| compound | symmetry | method | ⟨ε2^inter⟩ (800–2500 nm) |
|---|---|---|---|
| orthorhombic NiTaTe₅ | Cmcm, #63 | r2SCAN+rVV10 | 25 |
| hexagonal Al₃In₂PdY₃ | P6̄2m, #189 | r2SCAN meta-GGA | 27 |